[DFT (LDA)] O₆Pb₂TiV (P4/mmm, #123): mean density of states in a window of roughly ±0.2 eV centred on EF = 0.260 states/eV per atom, degree of spin polarisation around EF = 48.28 %, max. atomic spin moment ms = 0.649 μB
[DFT (PBE)] Cu3AsSe4 (I-42m), +1.5% biaxial strain in the (100) plane, other dimensions held: mean density of states in a window of roughly ±0.2 eV centred on EF = 0.433 states/eV per atom, E_strain = 3.864 meV atom⁻¹, mean biaxial stress (tension positive) = 1.849 GPa
[optB88-vdW] FeMnP₂S₆ (C2, #5), under uniaxial strain of +2.25% in the [010] direction: mean density of states in a window of roughly ±0.2 eV centred on EF = 0.672 states/eV per atom, degree of spin polarisation around EF = -12.40 %, max. atomic spin moment ms = 4.121 μB
[DFT (r2SCAN)] CoNi₂Si₆ (P-3m1, #164), applied [1-100]–[0001] shear of +2.25%: mean density of states in a window of roughly ±0.2 eV centred on EF = 0.167 states/eV per atom
[DFT (PBEsol)] Co₂Hf (Fd-3m, #227): mean density of states in a window of roughly ±0.2 eV centred on EF = 1.325 states/eV per atom, degree of spin polarisation around EF = -0.02 %, max. atomic spin moment ms = 0.234 μB
[DFT (PBEsol)] CoFe₂Pd (P4/mmm, #123): mean density of states in a window of roughly ±0.2 eV centred on EF = 0.754 states/eV per atom, mean Fermi velocity ⟨vF⟩ = 3.308 10⁵ m/s, degree of spin polarisation around EF = -60.89 %, max. atomic spin moment ms = 2.792 μB
[DFT (PBE)] CPbY₃ (Pm-3m, #221): mean density of states in a window of roughly ±0.2 eV centred on EF = 0.472 states/eV per atom, orientationally averaged unscreened plasma frequency = 3.145 eV, directionally averaged resistivity–mean free path product = 21.86 10⁻¹⁶ Ω m²
[DFT (LDA)] Co2Ni (Cm): mean density of states in a window of roughly ±0.2 eV centred on EF = 0.958 states/eV per atom, degree of spin polarisation around EF = -68.80 %, max. atomic spin moment ms = 1.700 μB